Calculations on C on O's site in ZrSiO4 (I41/amd) with DFT-r2SCAN (remark: this charge state isn't settled) yield a Bader charge on C for defect charge state q = +6 of 2.34 e, a Bader charge on C for defect charge state q = +4 of 1.17 e, a Bader charge on C for defect charge state q = +1 of -0.77 e, a Bader charge on C for defect charge state q = 0 of -1.35 e, a Bader charge on C for defect charge state q = -1 of -1.76 e and a Bader charge on C for defect charge state q = -2 of -2.13 e.
Calculations on C on the N site in ordered Ga0.125Al0.875N (Cm) (ordered alloy structure, 2a position with a local environment of 3 Al and 1 Ga, site–neighbour distances averaging 1.91 Å) with DFT-r2SCAN yield a Bader charge on C for defect charge state q = +3 of 0.56 e.